the aqueous oxidation of the Si-H bond of SiH-H on an edge of a ten-atom cage cut from silicon and capped with H, as on a (100) face (a cluster model of silicon) by peracetic acid with HF, 3 further explicit waters, etchant at 1 mol/L, its parts already together, one-step oxidation
functional: r2SCAN-D4/SMD//B3LYP-D4
remark: this method missed its lab check; the change with temperature is unreliable; another saddle is lower in this method
lg(k/s⁻¹) per bond from Eyring theory at 80 °C and c(preassociated etchant) = 1 mol/L: -0.7

bond-breaking attack by aqueous F⁻ on the Si–O bond of the Ga-silicate model cluster Si(OH)3–OGa(OH)2(H2O), 3 further explicit waters, etchant at 1 mol/L, associative path
functional: PBE0-D3(BJ)/SMD//B3LYP-D4
remark: this method missed its lab check; a lower path may exist; the metal has fewer neighbors than in many solids, so may react far more easily than its film; the metal may hold too few waters; forms with a further bridge, which can be much lower, were left out
log10 of the Eyring rate constant per bond (s⁻¹) at 25 °C and 1 M etchant: 0.5

Si(CH3)2(OH)–OSi(OH)3 + HF·H3O⁺ (aqueous Si–O cleavage, low-k OSG cluster model), 3 further explicit waters, etchant at 1 mol/L, its parts already together, direct path with no adduct
functional: ωB97M-V/SMD//B3LYP-D4
remark: this method missed its lab check
lg(k/s⁻¹) per bond from Eyring theory at 25 °C and c(preassociated etchant) = 1 mol/L: 0.3

the aqueous cleavage of the Si-N bond of SiCl(OH)2-NHSiH3 (a cluster model of nitride with leftover Cl) by H3PO4 with H3O⁺, 3 further explicit waters, etchant at 1 mol/L, its parts already together, associative path
functional: LC-ωPBE-D3(BJ)/SMD//B3LYP-D4
remark: this method missed its lab check; the change with temperature is unreliable; ωB97M-V's Si-N barriers are far below those from measured etch rates
lg(k/s⁻¹) per bond from Eyring theory at 80 °C and c(preassociated etchant) = 1 mol/L: 6.2
lg(k/s⁻¹) per bond from Eyring theory at 160 °C and c(preassociated etchant) = 1 mol/L: 5.4